Computed values

Compound, Case, Functional, Remark, Initial-state ΔBE(Ga 1s) vs. the Ga mean in the defect-free film [eV], Initial-state gallium 1s core-electron binding energy minus that of the same atom without the defect [eV]
"InGaZnO₄ (amorphous, quench rate = 270 K/ps)", "Ga atom (bonded to 4 O; 3.96 Å from the defect) at an O vacancy (charge 0; the missing O was bonded to 2 In, 1 Ga and 1 Zn; nearest metals Ga at 1.5 Å, Zn at 2.2 Å, In at 2.3 Å, In at 2.8 Å and Ga at 3.3 Å)", DFT-r2SCAN, not checked against measurements; a learned potential made the glass; with the core hole its sign may differ, -0.11, -0.12